First-principles data

| Crystal | Space group | Case | observed | Method | Remark | Result |
|---|---|---|---|---|---|---|
| W2SnSe4Te2 | #156 | - | - | r²SCAN+rVV10 | - | heat of formation -0.32 eV/atom |
| ZnNi3La2Sb4 | #115 | -0.5% axial strain in the [110] direction | - | PBEsol+DMFT | - | maximum PM-phase persistent d-shell moment 0.050 μ_B; largest instantaneous d-shell moment m_inst 0.932 μ_B; effective mass enhancement 1.130 |
| AlCuSTe | #5 | - | - | r2SCAN | - | lattice constant a 8.039 Å; length of lattice vector b 11.19 Å; c 5.677 Å; theoretical density 4.597 g/cm^3; nearest-neighbor distance averaged over all atoms 2.387 Å |
| Cd2SeTe | P-4m2 | - | - | PET-MAD-S 1.6+D3(BJ) (machine-learned potential) | - | θ_D from elastic constants 163.4 K |
| VNb2Ti3GeSi2 | #38 | - | - | r2SCAN | - | cell volume per atom 15.7 A^3/atom |
| BiCoTi3 | #11 | - | - | LDA | doubtful: it includes the strain energy of another functional's geometry | heat of formation -0.25 eV/atom |
| CsCl-type YSb | Pm-3m | - | YSb (NaCl type, Fm-3m): formation enthalpy -50 kcal/mol | rVV10 | doubtful: it includes the strain energy of another functional's geometry | heat of formation -0.77 eV/atom |
| Rh4Cr | #87 | ε_biax = -3% in the (001) plane | - | PBEsol+DMFT | - | calculated E_g 0.00 eV |
| CrLiS2 | #12 | external pressure of 3 GPa | - | HSEsol | doubtful: the k-points may have missed a band edge, or a crossing of bands | calculated E_g 2.06 eV |
| M'-TaLuO4 | #13 | - | - | mBJ | doubtful | orientationally averaged effective hole mass (harmonic average) 2.598 m_e |
| Ti2BiAs | R-3m | on the lattice of Zr2BiAs | - | r2SCAN | - | C13 23.55 GPa; C33 89.10 GPa; C44 29.21 GPa; polycrystalline Poisson's ratio ν (Hill average) 0.259; polycrystalline P-wave velocity 3.528 km s⁻¹; polycrystalline transverse sound velocity 2.011 km s⁻¹ |
| Pt2Ru5Si2Ge2 | #156 | external pressure of 5 GPa | - | PBEsol | - | calculated E_g 0.00 eV |